First-principles data

[RPBE//rev-vdW-DF2] AlH2Cp adsorbed on Al/Ru-terminated RuAl(110) (remark: the same calculation in rev-vdW-DF2 missed its lab check on binding energies; an adsorbate's ring lies on the surface, and has nearly left its metal): free energy of adsorption with harmonic vibrational contributions at 200 °C and 10 Pa = -1.33 eV, free energy of adsorption with harmonic vibrational contributions at 300 °C and 10 Pa = -1.03 eV, free energy of adsorption with harmonic vibrational contributions at 400 °C and 10 Pa = -0.73 eV
[optB88-vdW//rev-vdW-DF2] C2H6 surface species on a Ni2Al3(10-11) slab with aluminum termination (remark: the same calculation in rev-vdW-DF2 missed its lab check on binding energies): free energy of adsorption with harmonic vibrational contributions at 200 °C and 10 Pa = 0.65 eV, free energy of adsorption with harmonic vibrational contributions at 300 °C and 10 Pa = 0.83 eV, free energy of adsorption with harmonic vibrational contributions at 400 °C and 10 Pa = 1.01 eV